Cobalt on the nickel site (Co_Ni) (site 2 of 2) in In8CuAgNi2 in P422, #89 (on 1 of 4 sublattice sites) was studied in DFT (PBEsol), where its density of states within about 0.4 eV of the Fermi level equals 0.481 states/eV per atom.